| compound | symmetry | case | method | result |
|---|---|---|---|---|
| YAl7N8 | Cm | Al 2p core level, reference: aluminium, in space group 225 | DFT (r2SCAN) | binding energy from the valence band top 71.81 eV; binding energy shift -0.89 eV; initial state part of the shift -2.64 eV; screening part of the shift 1.74 eV |
| ScSnSe3 | Cmc21 | holes | HSE06 + spin-orbit coupling | Seebeck coefficient at 600 K (doping 1e+18 per cm³) 3 μV/K; Seebeck coefficient at 600 K (doping 1e+19 per cm³) 3 μV/K; Seebeck coefficient at 600 K (doping 1e+20 per cm³) 3 μV/K; Seebeck coefficient at 600 K (doping 1e+21 per cm³) -2 μV/K |
| Fe3Co4Al | P4/mmm | - | DFT (r2SCAN) | mean linear thermal expansion at 300 K 8.5 ppm/K; mean linear thermal expansion from 300 to 1000 K 9.2 ppm/K; fully quasi harmonic thermal expansion at 300 K 8.8 ppm/K; mean Gruneisen parameter at 300 K 1.57; thermal pressure at 300 K 5.0 MPa/K; zero point swelling 0.52 % of volume |
| Sn2OF2 | C2/m | - | r2SCAN and r2SCAN+rVV10 | electronic permittivity 4.52; ionic permittivity 12.8; refractive index 2.13; birefringence 0.187; reflectance below the gap 0.130; electronic polarisability 11.6 Å³ per formula unit |
| Sr2InRuO6 | P21/c | - | DFT (r2SCAN) | rms displacement along one axis at 298 K (Sr) 0.085 Å; rms displacement along one axis at 298 K (In) 0.061 Å; rms displacement along one axis at 298 K (Ru) 0.054 Å; rms displacement along one axis at 298 K (O) 0.091 Å |
| AlPSe3S | P1 | - | r2SCAN+rVV10 and r2SCAN | mean longitudinal polar phonon 37 meV |
| Mg3In | P63/mmc | - | DFT (r2SCAN) | highest phonon frequency 258 cm-1; mean phonon frequency 156 cm-1; Debye temperature of the mean phonon frequency 299 K; widest phonon gap 0 cm-1; zero point energy 29.0 meV/atom; isochoric specific heat at 298 K 0.504 J/(g K) |
| alpha-La2S3 | - | - | r2SCAN and r2SCAN+rVV10 | highest polar longitudinal frequency 318 cm-1 |
| Pd3Ga7 | Im-3m | holes | HSE06 + spin-orbit coupling | highest power factor over relaxation time (300 K) 0.30 ×10¹⁰ W/(m K² s); highest power factor over relaxation time (600 K) 0.19 ×10¹⁰ W/(m K² s); highest power factor over relaxation time (900 K) 0.83 ×10¹⁰ W/(m K² s) |
| langasite-type Sr3Fe3SbSi2O14 | - | - | r2SCAN+U | isochoric specific heat at 298 K 0.504 J/(g K) |
| Sc3RuPt2Ga3 | P-62m | - | PBEsol + spin-orbit coupling | plasma energy (a) 2.9 eV; plasma energy (c) 2.4 eV |
| Cs2B12Br12 | R-3 | - | r2SCAN+rVV10 and r2SCAN | strongest infrared line 986 cm-1; strongest infrared line's intensity 1202 km/mol; total infrared intensity 2180 km/mol; highest polar longitudinal frequency 994 cm-1 |